[GGA-PBEsol] Ba2Ru3O10 (barium ruthenium oxide) (space group #2), neutral H in an interstitial position (H(i)), relative to the pure elements, supercell of 30 atoms: formation energy = -1.90 eV